At the DFT-LDA level, Al(Pt)^× in RuCo2PtAl4 [Cmmm] (32-atom supercell at -1.5% (001) epitaxial strain ({100} in tetragonal indexing), pure-element chemical potentials) (remark: doubtful: it includes the strain energy of another functional's geometry) shows a formation energy of 1.95 eV. According to GGA-PBE, As(Mn)^× in KMnAs [P4/nmm] (24-atom host supercell, chemical potentials taken from the elemental phases) (remark: doubtful: it includes the strain energy of another functional's geometry) has a formation energy of 1.89 eV. According to PBE+D3(BJ), Nb(Te)^× in NbWSe3Te [P3m1] (24-atom host supercell, chemical potentials taken from the elemental phases) has a formation energy of 1.86 eV. At the r²SCAN level, a neutral B vacancy (site 2 of 2) in GaAl3B2N6 [Cm] (36-atom cell, from the pure elements) (remark: doubtful: it includes the strain energy of another functional's geometry) shows a formation energy of 7.04 eV.